DFT results

We ran r2SCAN+D3(BJ)-ATM on a neutral indium-site vacancy (site 4 of 4) in Mg₂In₉Sn [P4/mmm] (24-atom cell, from the pure elements) and found that its defect formation enthalpy ΔHf is 0.41 eV.
We ran DFT-HSE06 on a beryllium-for-arsenic substitution in Ge₂As₂Te₅ [P-3m1] (1 in 8) and found that its calculated maximum bandgap in the neighbourhood of the Fermi energy is 0.426 eV and its calculated E_LUMO − E_HOMO is 0.000 eV.
When Zr2RuRh [Amm2] is calculated with DFT-HSE06, the E_form is -0.88 eV atom⁻¹.
We ran r2SCAN+SOC on a chlorine-for-iodine substitution in Na₂TcI₆ [R-3] (1 in 24) and found that its density of states within about 0.4 eV of the Fermi energy is 0.798 states/eV per atom.
When the neutral copper interstitial in LaInPo₂ [Amm2] (24-atom cell) is calculated with TASK, the calculated maximum bandgap in the neighbourhood of the Fermi energy is 0.728 eV and the calculated E_LUMO − E_HOMO is 0.000 eV.
We ran PBEsol+DMFT on a neutral carbon-site vacancy in Ti₄CrCN₄ [R-3m] (40-atom cell) (remark: doubtful: differences from other cells or methods may come from unequal k-meshes, smearings or other settings) and found that its largest paramagnetic-state d-shell local moment at long times is 2.299 μB and its highest instantaneous on-site magnetic moment of the d electrons is 2.681 μB.
When the (0001) facet of Nb₂W₄Mo₃ [P-3m1] (8.2 Å film) is calculated with DFT-HSE06, the calculated band-gap energy is 0.00 eV.
When the (10-10) facet of MgYAl₄ [P-3m1] (14.3 Å film) is calculated with DFT (LDA) (remark: doubtful: it includes the strain energy of another functional's geometry), the surface energy is 1.25 J/m2.